{"formula": "V5SiC2", "sg": "Immm", "case": "(015) surface", "xc": "r2SCAN", "surface energy [J/m2]": 2.71}
{"formula": "Co3Mn2Si(010)", "sg": "Cmmm, #65", "xc": "r2SCAN", "surface energy [J/m2]": 2.05}
{"formula": "C15 Pt2Ca(211)", "sg": "Fd-3m, #227", "xc": "r²SCAN+rVV10", "surface energy [J/m2]": 1.72}
{"formula": "Hf2Ge", "sg": "I4/mcm", "case": "(103) surface", "xc": "r2SCAN", "surface energy [J/m2]": 2.27}
{"formula": "W3Cr5", "sg": "Amm2", "case": "(013) surface", "xc": "r2SCAN", "surface energy [J/m2]": 3.20}
{"formula": "Sc5O6(001)", "sg": "C2/m, #12", "xc": "r²SCAN+rVV10", "surface energy [J/m2]": 1.67}
{"formula": "Y15TiO32(20-1)", "sg": "Cm, #8", "xc": "r2SCAN", "surface energy [J/m2]": 0.84}
{"formula": "Ag5Pd6Sb(123)", "sg": "Immm, #71", "xc": "r2SCAN", "surface energy [J/m2]": 1.16}
{"formula": "Al3CdSr(112)", "sg": "I4mm, #107", "xc": "r2SCAN", "surface energy [J/m2]": 0.85}
{"formula": "Ru5W3B2(210)", "sg": "P4/mbm, #127", "xc": "r²SCAN+rVV10", "surface energy [J/m2]": 3.07}
{"formula": "bismuth vanadate(001)", "sg": "Pbcn, #60", "xc": "r²SCAN+rVV10", "surface energy [J/m2]": 0.66}
{"formula": "YLi5S4(011)", "sg": "Immm, #71", "xc": "r2SCAN", "remark": "may be polar", "surface energy [J/m2]": 0.62}
{"formula": "RhSbAs(010)", "sg": "P21/c, #14", "xc": "r²SCAN+rVV10", "surface energy [J/m2]": 1.38}
{"formula": "Zn4HgTeSe4(110)", "sg": "Imm2, #44", "xc": "r2SCAN", "surface energy [J/m2]": 0.43}
{"formula": "La24BiIn7O48", "sg": "Cm", "case": "(021) surface", "xc": "r2SCAN", "surface energy [J/m2]": 0.78}
{"formula": "Nb5S2(001)", "sg": "I4/mmm, #139", "xc": "r²SCAN+rVV10", "surface energy [J/m2]": 0.36}
{"formula": "Ag13Ga5", "sg": "Pm", "case": "(102) surface", "xc": "r2SCAN", "surface energy [J/m2]": 0.93}
{"formula": "Ga4CdSb4Se(110)", "sg": "Imm2, #44", "xc": "r2SCAN", "surface energy [J/m2]": 0.62}
{"formula": "Ti4C3N(01-18)", "sg": "R-3m, #166", "xc": "r2SCAN", "surface energy [J/m2]": 1.65}
{"formula": "NiFe3(111)", "sg": "Cmmm, #65", "xc": "r2SCAN", "surface energy [J/m2]": 2.55}
{"formula": "ZnMg4O5(001)", "sg": "I4/m, #87", "xc": "r²SCAN+rVV10", "surface energy [J/m2]": 1.22}
{"formula": "Cd3Hf3O(331)", "sg": "Fd-3m, #227", "xc": "r²SCAN+rVV10", "surface energy [J/m2]": 1.58}
{"formula": "Cu13Ge2(2-10)", "sg": "P-1, #2", "xc": "r2SCAN", "surface energy [J/m2]": 1.32}
{"formula": "Mg16SeS15(211)", "sg": "I-43m, #217", "xc": "r2SCAN", "surface energy [J/m2]": 0.91}
{"formula": "Hf2Mn3Ir", "sg": "P63/mmc", "case": "(10-10) surface", "xc": "r2SCAN", "surface energy [J/m2]": 1.98}
{"formula": "Pb3Zr5(11-22)", "sg": "P63/mcm, #193", "xc": "r²SCAN+rVV10", "surface energy [J/m2]": 1.60}
{"formula": "HgAg2Ca6(111)", "sg": "Immm, #71", "xc": "r2SCAN", "surface energy [J/m2]": 0.60}
{"formula": "lanthanum sulfide(201)", "sg": "Pnma, #62", "xc": "r2SCAN", "surface energy [J/m2]": 0.67}
{"formula": "AgAuSe", "sg": "C2/m", "case": "(110) surface", "xc": "r2SCAN", "surface energy [J/m2]": 0.32}
{"formula": "Zr5Se(001)", "sg": "C2/m, #12", "xc": "r2SCAN", "surface energy [J/m2]": 0.83}
{"formula": "Ag2P3O9", "sg": "P63/mcm", "case": "(10-10) surface", "xc": "r2SCAN", "surface energy [J/m2]": 0.33}
{"formula": "W2Zr(111)", "sg": "Fd-3m, #227", "xc": "r2SCAN", "surface energy [J/m2]": 3.26}